First-principles data

When Bi2RuTiO6 [R-3m, rhombohedral] (under 1.5 GPa) is calculated with PBEsol, the calculated band-gap energy is 0.00 eV.

When NbRe2S2Se4 [P3m1, trigonal] is calculated with BEEF-vdW, the DOS within ~0.2 eV of E_F is 0.906 states/eV per atom.